Cu2Be13Te14 (space group Pm), (101) surface
functional: r²SCAN+rVV10
remark: may be polar
specific surface energy: 0.58 J m⁻²

SrTe2 (space group Pa-3)
functional: r2SCAN
B0: 27 GPa

CuGe2 (space group Fm-3m), (111) surface
functional: r2SCAN
work function: 4.59 eV

BaW6Br11Cl3 (space group R3)
functional: r2SCAN
density: 5.49 g/cm³
energy relative to the most stable decomposition products: 3 meV per atom
cohesive energy per atom: 4.21 eV per atom

CaLaAgSe2S (space group Cmcm)
functional: Meep, on r²SCAN with the gap of HSE06
wire-grid polarizer extinction ratio at 248 nm: 51.4 dB
248 nm transmittance as a wire-grid polarizer: 41 %

La2Ni2O7 (space group Fd-3m)
functional: r²SCAN+U
maximum on-site magnetic moment: 0.63 μB
magnetization: 0.00 T
magnitude of the spin polarization at the Fermi level: 100 %
energy gain of the FM state over the most stable alternative spin configuration: 12.3 meV per magnetic atom

Cs2NaP3O9 (space group P213)
functional: r2SCAN
shear modulus μ: 13 GPa
elastic modulus (E): 33 GPa

ZnNi3O4 (space group Pm-3m), temperature: 300, grain: 20, mass of: Zn, mass: 40.0
functional: Boltzmann equation in r²SCAN+U, with Zn's mass set to 40
mean relative phonon linewidth at 300 K (BTE, r2SCAN+U, one element's mass changed): 1.78 %
interband tunnelling share of the lattice thermal conductivity at 300 K (Boltzmann equation, r²SCAN+U, modified mass for one element): 1.83 %
4ph share of the total scattering rate of heat-carrying phonons at 300 K (r2SCAN+U phonon BTE, mass substitution on one element): 8.6 %
phonon mean free path at 50% cumulative lattice thermal conductivity at 300 K (BTE, r2SCAN+U, one element's mass changed): 262.5 nm

HfTa8MoGa2(101) slab (space group Cccm)
functional: r2SCAN
specific surface energy: 2.35 J m⁻²

FeAl(BO3)2 (space group R-3)
functional: r²SCAN+U, with HSE06's ε∞
εs: 10.6

Ca3HgTi4O12 (space group P42212)
functional: r²SCANh
magnetization M: 0.00 μB per atom

Co5Ni7(041) slab (space group Cmmm)
functional: r2SCAN
specific surface energy: 2.45 J m⁻²

NiPtP4 (space group P21/c)
functional: r2SCAN
magnetization M: 0.00 μB per atom

PaPtGa (space group F-43m)
functional: r2SCAN
density: 12.14 g/cm³
energy relative to the most stable decomposition products: 107 meV per atom
cohesive energy per atom: 5.78 eV per atom
electronic DOS g(EF): 0.27 per eV per atom

Ag2InBS4 (space group I-4)
functional: r2SCAN
theoretical bandgap: 1.46 eV

Ba4MgTiNb2O12 (space group R-3m)
functional: r2SCAN
B0: 151 GPa